Compound & Symmetry & System & Theory & Computed signed energy gap Eg including SOC (negative for overlapping bands) [eV] \\
\hline
CuCl & P4_2/ncm & temperature: 600, doping: 21 & r²SCAN's bands with HSE06's correction to the gap (with spin-orbit coupling) & 3.76 \\